{"compound": "Dy₃Si₃O₁₀F", "space_group": "P2₁/c, no. 14", "method": "DFT (r2SCAN)", "mean Bader basin volume V_Bader of Dy [Å³]": 13.3, "mean Bader basin volume V_Bader of Si [Å³]": 2.8, "mean Bader basin volume V_Bader of O [Å³]": 14.9, "mean Bader basin volume V_Bader of F [Å³]": 12.8}
{"compound": "NaFeVSe₃", "space_group": "P2₁/m, no. 11", "method": "DFT (r2SCAN)", "Fe-3d N(EF) per eV per Fe atom": 0.29, "V-3d N(EF) per eV per V atom": 0.33, "Se-4p N(EF) per eV per Se atom": 0.12}